Calculated properties

## I-WCu2S4 in I-42m
r²SCAN+rVV10 results
bulk over shear modulus: 1.48
longitudinal sound speed: 3.50 km/s
transverse sound speed: 2.08 km/s
mean sound speed: 2.31 km/s
Debye temperature: 249 K
minimum lattice thermal conductivity: 0.56 W/(m K)